Calculated properties

Q: What does DFT (PBE) give for a sheet of Hf3Se5S (remark: doubtful: the cell and its end members may not have kept one structure)?
A: The ΔE_mix vs. isostructural 2D HfS2 and 2D HfSe2 is -0.101 meV atom⁻¹.

Task: estimate the rev-vdW-DF2 result for the N_{S} defect (next to 3 Nb) in trigonal TaNbSeSTe2 (P3m1, trigonal) (substituted fraction x = 1/6).
Answer: DOS near E_F (about ±0.4 eV) 0.737 states/eV per atom

Q: What does DFT (PBEsol) give for the (100) surface of Al3PSb2 (Imm2) (8.4 Å film)?
A: The CBM depth below vacuum is 4.31 eV.

Q: What does DFT (PBE) give for a (001) slab of monoclinic ordered Hf0.5Zr0.5O2 (P2_1, monoclinic) (5.3 Å thick layer)?
A: The IP is 4.65 eV.